optB88-vdW run on In4Se3S3 (#8) (remark: doubtful: it includes the strain energy of another functional's geometry) finished: alloy formation enthalpy from the Cm parent compounds In2S3 and In2Se3 = 6.771 meV per atom